DFT results

With TASK, we obtain for OsSb4 [C222_1] (remark: doubtful) a harmonic mean of the directional hole effective masses of 0.621 mₑ.
Calculations on Sr4GeSe5 [I4] with hybrid DFT (HSE06) yield a calculated bandgap of 3.09 eV.
Calculations on elpasolite Rb2NaAlF6 [Fm-3m] with DFT (r2SCAN) (remark: doubtful) yield a harmonic mean of the directional hole effective masses of 4.477 mₑ.
Calculations on Fe5Al4Si [P4/mmm] with RPA@PBEsol (remark: doubtful: it includes the strain energy of another functional's geometry) yield a heat of formation of -0.25 eV/atom.
With TM, we obtain for MgAlInS4 [P222] a heat of formation of -1.05 eV/atom.
Calculations on Sr2MnSnO6 [I4/m] with SOGGA yield a maximum local spin moment of 2.673 μB.
With B1WC, we obtain for LiAuH2 [R-3m] (ε = +3% along [0001], all other strain components zero) a calculated direct band gap of 1.337 eV.
Calculations on CsRb2RhF6 [R-3] with hybrid DFT (HSE06) (remark: doubtful: it includes the strain energy of another functional's geometry) yield a mixing energy relative to Cs3RhF6 and Rb3RhF6 in the R-3 structure of 14.53 meV atom⁻¹.
Calculations on antiperovskite Mn3PtN [Pm-3m] with DFT (PBEsol) (remark: not the ground state) yield a heat of formation of -0.31 eV/atom.
With DFT (PBEsol), we obtain for Rb3NaLiI5 [Imm2] a heat of formation of -1.52 eV/atom.
Calculations on TaNi5 [P-62m] with DFT (PBEsol) (remark: without LO-TO splitting) yield a highest optical phonon frequency at Γ of 298 1/cm.
Calculations on Ga3Al2PSb4 [R3m] with DFT (PBEsol) yield a heat of formation of -0.13 eV/atom.
Calculations on SrAgSCl [P4/nmm] (-1.2% uniaxial deformation along [001]) with r²SCAN+D3(BJ)-ATM yield a calculated direct band gap of 1.719 eV.
Calculations on Sr2SeI2 [P-3m1] (in the Sr2TeI2 lattice) with DD-PBE0 yield a calculated bandgap of 4.90 eV.
With r²SCAN+SOC, we obtain for RbNS3 [R3m] a calculated bandgap of 0.00 eV.
Calculations on MnRu2Sn [P4/mmm] with PBEsol+DMFT yield a calculated bandgap of 0.00 eV.
With DFT (r2SCAN), we obtain for Ba2Li [I4/mcm] a wavenumber of the lowest-lying optical phonon at the Brillouin zone centre (negative if imaginary) of -29.22 1/cm.
Calculations on FeGa2Se4 [P-42m] with HSE12s (remark: not the ground state) yield a magnetic moment of 0.57 μB/atom.
Calculations on Nb2GaP [R-3m] with HSE12 yield a wavenumber of the lowest-lying optical phonon at the Brillouin zone centre (negative if imaginary) of 167.6 1/cm.
With hybrid DFT (HSE06), we obtain for Pd5SiP [P4/mmm] a V/N of 14.4 Å3/atom.
With hybrid DFT (HSE06), we obtain for InGa5As6 [P31m] (-1.5% uniaxial deformation along [11-20]) a wavenumber of the lowest-lying optical phonon at the Brillouin zone centre (negative if imaginary) of 56.75 1/cm.
With DFT (r2SCAN), we obtain for KRbLaYTe4 [P2/m] (biaxially strained by +1.6% in the (001) plane) (remark: without LO-TO splitting) a highest optical phonon frequency at Γ of 158 1/cm.
Calculations on ZnSnSe3 [R-3] with SevenNet-0 (machine-learned potential) (remark: without LO-TO splitting) yield a highest optical phonon frequency at Γ of 205 1/cm.
Calculations on K4Na2PSb [P-6m2] with DFT (r2SCAN) yield a V/N of 33.9 Å3/atom.
Calculations on Ca4SnPbTe6 [C2/m] with DD-RSH-CAM yield a calculated bandgap of 1.86 eV.
With r²SCAN+rVV10, we obtain for Pb3Te4 [R-3m] a heat of formation of -0.29 eV/atom.
With DFT-LDA, we obtain for ScClIBr [C2] a V/N of 30.1 Å3/atom.
With HISS, we obtain for CsRb2NbSe3Te [Cm] (+3% uniaxial deformation along [010]) a wavenumber of the lowest-lying optical phonon at the Brillouin zone centre (negative if imaginary) of 23.98 1/cm.
Calculations on Si3C2 [Cm] (biaxially strained by -1.6% in the (001) plane) with GFN1-xTB (tight binding) yield a density of states within about 0.2 eV of the Fermi energy of 0.226 states/eV per atom, an elastic strain energy of 3.828 meV atom⁻¹ and an average in-plane stress (tensile positive) of -3.038 GPa.
With r²SCAN+SOC, we obtain for AgInSTe [I2_12_12_1] a V/N of 28.9 Å3/atom.
With hybrid DFT (HSE06), we obtain for HfZr2C3 [P3m1] (biaxially strained by -1.6% in the (0001) plane) a relative change in the (0001) interplanar spacing of 1.455 %.
With TM, we obtain for In3BN2P2 [P-4m2] (biaxially strained by -0.75% in the (001) plane) a calculated bandgap of 0.00 eV.